Task: estimate the GAM result for Mg2Zn3SSe4 (space group Imm2) (remark: doubtful: it includes the strain energy of another functional's geometry).
Answer: enthalpy of formation -0.67 eV atom⁻¹